First-principles data

crystal, space group, system, method, E_f [eV]
rhombohedral C₂Hf₃N₂Zr, R3m, "v_Hf⁰ (site 3 of 3), 32-atom cell, from the pure elements", PBEsol, 5.98